Y3Cu2 (Cmmm), (101) surface; DFT (r2SCAN); surface energy σ: 1.17 J/m^2
Al4 Ca1 O8 Sr1 (Imm2), (211) face; DFT (r2SCAN); surface energy σ: 1.57 J/m^2
Pb5ZrTi4O15 (P4), (110) surface; r2SCAN+rVV10; surface energy σ: 1.08 J/m^2
anti-Ruddlesden-Popper Ba4Sb2O (I4/mmm), (103) surface; r2SCAN+rVV10; surface energy σ: 0.65 J/m^2
Cl1 F3 Si1 (Cmc21), (100) face; r2SCAN+rVV10; surface energy σ: 0.09 J/m^2
Rh2O3(II)-type Al2O3, (210) face; DFT (r2SCAN); surface energy σ: 1.75 J/m^2; vs experimental value: Al2O3 (phase not stated): mean surface energy = 0.905 J/m² (face)
C6H5OF (P21), (11-1) face; r2SCAN+rVV10; surface energy σ: 0.15 J/m^2
TaRu7 (P-6m2), (0001) surface; DFT (r2SCAN); surface energy σ: 2.60 J/m^2